{"compound": "quartz-type boron phosphate", "space_group": "P3₁21, No. 152", "measured": "refractive index 1.636 (quartz type, single crystal, at 589 nm, in the basal plane), refractive index 1.648 (quartz type, single crystal, at 589 nm, along c)", "method": "r2SCAN", "ordinary index of refraction no (E ⊥ c)": 1.635, "nc": 1.650}
{"compound": "indium(III) telluride (In₂Te₃)", "space_group": "Cc, No. 9", "method": "r²SCAN and r²SCAN+rVV10", "refractive index for light polarized at θ = 86° from z and φ = 180° from x": 2.936, "nb": 2.961, "refractive index for light polarized at θ = 4° from z and φ = 0° from x": 3.032}
{"compound": "La3CuSnS7", "space_group": "P63", "method": "r2SCAN", "ordinary index of refraction no (E ⊥ c)": 2.622, "nc": 2.570}
{"compound": "SnHgRb₂Te₄", "space_group": "I-42m, No. 121", "method": "r²SCAN and r²SCAN+rVV10", "ordinary index of refraction no (E ⊥ c)": 2.530, "nc": 3.106}
{"compound": "HgBeS2", "space_group": "Pna21", "method": "r2SCAN", "refractive index na (E ∥ a)": 2.480, "nb": 2.606, "nc": 2.592}
{"compound": "chalcopyrite-type CuPN₂", "method": "r2SCAN", "ordinary index of refraction no (E ⊥ c)": 2.474, "nc": 2.445}
{"compound": "rubidium pentasulfide (Rb₂S₅)", "space_group": "P2₁2₁2₁, No. 19", "method": "r2SCAN", "refractive index na (E ∥ a)": 2.067, "nb": 1.928, "nc": 1.954}
{"compound": "ordered GeSe₁.₅S₀.₅", "space_group": "Cm, No. 8", "method": "r2SCAN", "refractive index for light polarized at θ = 14° from z and φ = 180° from x": 2.067, "refractive index for light polarized at θ = 76° from z and φ = 0° from x": 2.216, "nb": 2.649}